Calculated properties

When a (001)-oriented monoclinic C2Mo2NbW surface [P21] (slab thickness = 6.1 Å) is calculated with PBEsol, the density of states N(E) averaged over approximately EF ± 0.2 eV is 0.811 states/eV per atom. When a (100)-oriented tetragonal Ni3Rh surface [I4/mmm] (slab thickness = 7.1 Å) is calculated with vdW-DF2 (remark: doubtful: it includes the strain energy of another functional's geometry), the surface energy σ is 1.6 J/m2. We ran r2SCAN on Al substituting for Ga (next to 1 Fe and 10 Ga) in MnFeGa12 [Amm2] (1 in 24) (remark: doubtful: the cells may differ in a second way, such as a distortion that only some of them made, so their differences needn't come from the stated change) and found that its density of states N(E) averaged over approximately EF ± 0.4 eV is 0.309 states/eV per atom. We ran rVV10 on MgSn2As2 [R-3m] and found that its theoretical band-gap energy is 0.0 eV. When Sn replacing Te in 1T-NbTe2 [P-3m1] (12.5% Sn substitution) is calculated with r2SCAN+D3(BJ), the unit-cell parameter a is 3.667 Å, the lattice constant c is 6.597 Å, the ⟨dNN⟩ (dopant site, 3-fold coordination) is 2.889 Å and the relative change in volume per atom is -4.936 %. We ran LDA (VWN) on the (010) surface of Ba2SrPd [Immm] (12.1 Å film) (remark: doubtful: it includes the strain energy of another functional's geometry) and found that its surface energy σ is 0.4 J/m2. When a neutral O vacancy (6-fold site) in Ba2EuNbO6 [I4/m] (30-atom cell, from the pure elements) is calculated with r2SCAN (remark: doubtful: the run may have ended in a false, metastable or unconverged electronic or spin state), the defect formation energy is 4.1 eV. When Sc5GaTe4 [I4/m] is calculated with MACE-MPA-0 (machine-learned potential), the incompressibility is 60 GPa. When a (10-10)-oriented hexagonal AsBa3Na3Sb2 surface [P-62m] (slab thickness = 7.2 Å) is calculated with HSE06, the surface energy σ is 0.6 J/m2. When half-Heusler GePdZr is calculated with r2SCAN, the unit-cell parameter a is 6.133 Å, the mass density is 7.782 g/cm3, the ⟨dNN⟩ is 2.656 Å and the shortest nearest-neighbor distance is 2.656 Å. We ran EV93 on a (10-10)-oriented hexagonal CdMgS3Zn surface [P63mc] (slab thickness = 10.3 Å) and found that its ionization energy is 4.0 eV. When spinel GeMg2O4 is calculated with SevenNet-l3i5 (machine-learned potential), the enthalpy of formation is -2.3 eV/atom. When orthorhombic BrCs2F2I3Ru [Fmm2] is calculated with HSE06, the cell volume per atom is 40 Å^3/atom. When trigonal N8Nb3Ta4Zr [P3m1] is calculated with WC (remark: doubtful), the density of states N(E) averaged over approximately EF ± 0.4 eV is 0.253 states/eV per atom. When the (110) surface of L10 FeNi [P4/mmm] (8.7 Å film) is calculated with PBEsol, the surface energy σ is 2.7 J/m2. When Al substituting for Si (site 2 of 2) in Ti5Si4 [P41212] (1 in 16) is calculated with r2SCAN+D3(BJ)-ATM+SOC (remark: doubtful: it includes the strain energy of another functional's geometry), the ΔE_sub is 1.3 eV. We ran r2SCAN on a (100)-oriented tetragonal GeLi2PbSe4 surface [I-42m] (slab thickness = 6.8 Å) and found that its EA is 4.2 eV. We ran revTPSS on monoclinic Cs2GeSe4SnSr [Cm] (remark: doubtful: it includes the strain energy of another functional's geometry) and found that its enthalpy of formation is -1.1 eV/atom. We ran rSCAN on a neutral Pt monovacancy in cubic Fe4HfPt [F-43m] (24-atom supercell) and found that its density of states N(E) averaged over approximately EF ± 0.4 eV is 0.702 states/eV per atom, its spin polarization near the Fermi level is -52.62 % and its highest spin moment of any atom is 2.627 Bohr magnetons. We ran PBEsol+D3(BJ) on K3RbAl4As4O2 [P1] (remark: doubtful: it includes the strain energy of another functional's geometry) and found that its enthalpy of formation is -1.2 eV/atom. We ran PBEsol on a neutral P interstitial in tetragonal P3Y2Zr [I4/mmm] (30-atom supercell) and found that its density of states N(E) averaged over approximately EF ± 0.4 eV is 0.264 states/eV per atom. When neutral antisite Al on the Y sublattice in tetragonal AlNi4Si3Y2 [P-4m2] (30-atom supercell) is calculated with r2SCAN, the density of states N(E) averaged over approximately EF ± 0.4 eV is 0.537 states/eV per atom. We ran HSE06 on a (100)-oriented tetragonal ordered W0.75Mo0.25 surface [P4/nmm] (slab thickness = 7.9 Å) and found that its theoretical band-gap energy is 0.0 eV. When Cl replacing S in trigonal CsCu3S2 [P-3m1] (1 in every 12 substituted) is calculated with r2SCAN, the total magnetization of the cell is 1 Bohr magnetons and the highest spin moment of any atom is 0.130 Bohr magnetons. When Se replacing Ga in wurtzite GaP (1 in every 24 substituted) is calculated with HSE06, the total magnetization of the cell is 1 Bohr magnetons and the highest spin moment of any atom is 0.219 Bohr magnetons. When a freestanding sheet of Pd2Se3 is calculated with HLE16, the EA is 5.9 eV. When a (11-20)-oriented rhombohedral NiPt2Si4 surface [R-3m] (slab thickness = 9.4 Å) is calculated with rMS-RPBEl, the density of states N(E) averaged over approximately EF ± 0.2 eV is 0.420 states/eV per atom. We ran PBEsol on the (100) surface of AgPb2ClBr4 [C2/m] (11.9 Å film) and found that its ionization energy is 6.4 eV. We ran LDA on As substituting for S in Ba3SSe2 [C2/c] (1 in 6) and found that its total magnetization of the cell is 1 Bohr magnetons and its highest spin moment of any atom is 0.571 Bohr magnetons. When V4GaGe [P4/mmm] is calculated with r2SCAN, the unit-cell parameter a is 3.154 Å and the lattice constant c is 8.189 Å. We ran PET-MAD-S 1.6 (machine-learned potential) on cubic AgIrScZr [F-43m] and found that its longitudinal sound speed in the polycrystalline material is 4.304 km s⁻¹, its S-wave velocity of the polycrystalline material is 1.940 km s⁻¹ and its elastic Debye temperature θD is 246.7 K. When orthorhombic ordered WSTe0.5Se0.5 [Imm2] is calculated with rev-vdW-DF2 (remark: doubtful: the gap is so narrow that the bands may be inverted), the electron effective mass m* is 0.43 m₀.